crystal  symmetry  functional  result
tetragonal LaCuOS (lanthanum copper oxysulfide)  P4/nmm  SCAN+rVV10  directional harmonic mean hole mass ⟨1/m_h*⟩⁻¹ 0.874 m_e
tetragonal ZnY2SnN4  I-42m  rVV10  average volume per atom 16.5 Å3/atom